Calculated properties

r2SCAN, from the optical spectrum run on RhIrP (space group F-43m, cubic) finished: plasma energy of the free electrons = 7.40 eV
PBE, from the optical spectrum run on Na2SbBr4 (space group I4/mmm, tetragonal), wavelength: 633, thickness: 10 finished: plasma energy of the free electrons = 3.73 eV
PBEsol, from the optical spectrum run on Nb5N7 (space group Immm, orthorhombic), wavelength: 633, thickness: 200 finished: plasma energy of the free electrons = 4.47 eV
r2SCAN, from the optical spectrum run on Ti2AlSi3 (space group Amm2, orthorhombic) finished: plasma energy of the free electrons = 3.38 eV
r2SCAN, from the optical spectrum run on Mg3AuGa5 (space group P-62m, hexagonal) finished: plasma energy of the free electrons = 6.44 eV
r2SCAN, from the optical spectrum run on MgBi (space group P4/nmm, tetragonal) finished: plasma energy of the free electrons = 7.36 eV
r2SCAN, from the optical spectrum run on AlB2-type HfB2 (space group P6/mmm) finished: plasma energy of the free electrons = 4.82 eV
r2SCAN, from the optical spectrum run on KAuCd4As2 (space group R-3m, rhombohedral), wavelength: 633, thickness: 10 finished: plasma energy of the free electrons = 3.64 eV
PBEsol, from the optical spectrum run on Y2MgPd2 (space group P4/mbm, tetragonal), wavelength: 633, thickness: 10 finished: plasma energy of the free electrons = 3.78 eV
r2SCAN, from the optical spectrum run on SnTa2MoS6 (space group P-6m2, hexagonal), wavelength: 633, thickness: 10 finished: plasma energy of the free electrons = 3.46 eV
r2SCAN+rVV10, from the optical spectrum run on LuTe (lutetium monotelluride) (space group P-6m2, hexagonal) finished: plasma energy of the free electrons = 2.95 eV
r2SCAN, from the optical spectrum run on Na8Ga26N25 (space group P3m1), wavelength: 633, thickness: 10 finished: plasma energy of the free electrons = 2.43 eV
r2SCAN, from the optical spectrum run on ThIBr (space group P63/mmc) finished: plasma energy of the free electrons = 2.27 eV
r2SCAN, from the optical spectrum run on Ni2HgIn9 (space group P6/mmm) finished: plasma energy of the free electrons = 3.78 eV
PBE, from the optical spectrum run on Zr2Nb3 (space group I4/mmm, tetragonal), wavelength: 633, thickness: 10 finished: plasma energy of the free electrons = 6.16 eV
PBEsol, from the optical spectrum run on Li2CuSi (space group F-43m, cubic), wavelength: 532, thickness: 10 finished: plasma energy of the free electrons = 7.01 eV
PBEsol, from the optical spectrum run on RaAu (space group Pm-3m), wavelength: 633, thickness: 10 finished: plasma energy of the free electrons = 5.57 eV
r2SCAN+rVV10, from the optical spectrum run on YSeS (space group Cmcm, orthorhombic) finished: plasma energy of the free electrons = 3.93 eV
r2SCAN, from the optical spectrum run on YCdInSn (space group Pmmm, orthorhombic) finished: plasma energy of the free electrons = 6.17 eV
r2SCAN, from the optical spectrum run on Ca2Pd2Al (space group C2/c, monoclinic) finished: plasma energy of the free electrons = 2.98 eV
r2SCAN+rVV10, from the optical spectrum run on Hg2SnF3 (space group R-3m) finished: plasma energy of the free electrons = 4.44 eV
r2SCAN, from the optical spectrum run on LiMg2Sb (space group Fm-3m, cubic) finished: plasma energy of the free electrons = 6.21 eV
r2SCAN+rVV10, from the optical spectrum run on Ag3O (space group P-31m, trigonal) finished: plasma energy of the free electrons = 1.92 eV
r2SCAN, from the optical spectrum run on ThPtSi (space group I41md) finished: plasma energy of the free electrons = 3.07 eV